Computed values

Nb2Te in P4/nmm, S substituting for Te, 1 in 8 by rVV10 → substitution energy -1.4 eV
cubic CeAgCd2 in Fm-3m, No. 225, V_Ce^{0}, 32-atom host supercell by r2SCAN meta-GGA → density of states within about 0.4 eV of the Fermi level 0.875 states/eV per atom, spin polarisation near the Fermi level 31.12 %, net spin moment of the cell 7.36 μB, largest spin moment on one atom 1.000 μB
trigonal TiVN in P3m1, No. 156, v_N^{0}, 27-atom host supercell by r2SCAN meta-GGA → mean outward shift of the defect site's first shell of neighbours 0.059 Å, largest shift of a host atom 0.063 Å
monoclinic Zr2CoS4 in Cm, No. 8, (010) slab, 5.4 Å thin film by HSE06 hybrid DFT (remark: doubtful: it includes the strain energy of another functional's geometry) → surface energy 0.8 J/m²
Nb2Ni3Si in P63/mmc, (10-10) surface, 4.2 Å film by r2SCAN meta-GGA → work function 4.1 eV
orthorhombic Ga8PAs5Sb2 in Pmm2, No. 25, Bi_As (site 2 of 3), on 1 of 10 sublattice sites by r2SCAN meta-GGA → substitution energy 1.2 eV
1T-tantalum disulfide in P-3m1, No. 164, Na_Ta, 25% Na doping by optB88-vdW → density of states within about 0.4 eV of the Fermi level 0.301 states/eV per atom
RbCaH3 in Pm-3m, Y substituting for Ca, 1 in 8 by LAK (remark: doubtful) → net spin moment of the cell 0.263 μB, largest spin moment on one atom 0.079 μB
tetragonal Ti5Zn2Al in I4/mmm, No. 139, (100) slab, 5.9 Å thin film by HSE06 hybrid DFT → work function 3.8 eV
tetragonal TiVC in I-42d, No. 122, (110) slab, 9.7 Å thin film by r2SCAN meta-GGA (remark: doubtful: the cells may be in different spin or electronic states, so their differences needn't come from the stated change) → work function 3.1 eV
hexagonal LaIrSn in P-62m, No. 189 by HSE06 hybrid DFT → theoretical band gap 0.0 eV
monoclinic WSnS4 in Cm, No. 8, 2D sheet, 1 ML by rVV10 → cleavage energy 0.4 J/m²
orthorhombic Mg3MnO4 in Cmmm, No. 65 by PBEsol+SOC → largest spin moment on one atom 4.366 μB, largest orbital moment on one atom, in size 0.001 μB
Ba2UCuO6 in I4/m, (100) surface, 8.5 Å film by HSE06 hybrid DFT (remark: doubtful: the result may have an error that comes from the set-up or the analysis) → largest spin moment on one atom 0.622 μB
hexagonal Ga2S3 in P61, Se substituting for S (site 1 of 3), 1 in 18 by HSE03 → theoretical widest gap near the Fermi level 2.643 eV, theoretical gap between filled and empty levels 2.643 eV [experiment: undoped Ga2S3 (Cc): band gap = 3.4 eV]
orthorhombic ordered Hg0.4Zn0.6S in Imm2, No. 44, (010) slab, 9.9 Å thin film by DFT (PBEsol) → surface energy 0.3 J/m²
rhombohedral YNi4GaAl2 in R-3m, No. 166 by HSE06 hybrid DFT (remark: doubtful: the average over energy may be far from the value at the Fermi level itself, and can even change the other way) → density of states within about 0.4 eV of the Fermi level 0.360 states/eV per atom
Nb2RhAl3 in P63/mmc, neutral Nb-on-Rh antisite, 36-atom cell, from the pure elements by DFT (PBEsol) → formation energy 3.0 eV
Ta3Nb5P8 in Cm, neutral P vacancy (site 4 of 8), 32-atom cell by HSE06 hybrid DFT → density of states within about 0.4 eV of the Fermi level 0.243 states/eV per atom
Pd2Ni, (001)-cut slab, parent-cubic {110} orientation, with a thickness of about 12 Å by mBEEF → theoretical band gap 0.0 eV
tetragonal Fe2Co3Pt5 in P4/mmm, No. 123, (110) slab, 5.7 Å thin film by EAM (force field) → surface energy 2.6 J/m²
orthorhombic Ga3Al4N3As4 in Imm2, No. 44, Si_As (site 2 of 4), 25% Si doping by r2SCAN-L (remark: doubtful) → density of states within about 0.4 eV of the Fermi level 0.159 states/eV per atom
trigonal BaSc2S3 in P-3m1, No. 164, (11-20) slab, 3.8 Å thin film by HSE06 hybrid DFT (remark: doubtful: it includes the strain energy of another functional's geometry) → surface energy 0.6 J/m²
monoclinic ordered FrBr0.4I0.6 in C2/m, No. 12 by r2SCAN meta-GGA → formation energy -1.9 eV per atom
monoclinic AgGaP2S6 in C2, No. 5, 2D sheet, 1 ML by N12-SX → theoretical band gap 2.5 eV
orthorhombic Nb2CN in Imm2, No. 44 by LAK → density of states within about 0.4 eV of the Fermi level 0.491 states/eV per atom
Y3PtZn3Si2, (10-10) film, about 12 Å thick (on the ordered crystal's own axes), with La for the outermost Y by HSE12 → theoretical band gap 0.0 eV
Zr8CuNiGa2 in P422 by HSE06 hybrid DFT → theoretical band gap 0.0 eV
tetragonal TaRu3Ge2 in P4/mmm, No. 123, (110) slab, 8.5 Å thin film by HSE06 hybrid DFT → theoretical band gap 0.0 eV
orthorhombic TiV2WN2 in Imm2, No. 44, (100) slab, 5.9 Å thin film by SCAN+rVV10 (remark: doubtful: it includes the strain energy of another functional's geometry) → surface energy 2.5 J/m²
tetragonal Ag4Zn5Al in P4/mmm, No. 123, (110) slab, 7.9 Å thin film by AM05 (remark: doubtful: it includes the strain energy of another functional's geometry) → surface energy 1.4 J/m²
cubic Ca6Sn2NF in Fm-3m, No. 225 by HSEsol+SOC → onset of strong absorption (10 per μm) 1.231 eV, reflectance at 589 nm 36.02 %, refractive index at 589 nm 3.509, extinction coefficient at 589 nm 1.267, refractive index at 193 nm 0.928, extinction coefficient at 193 nm 1.714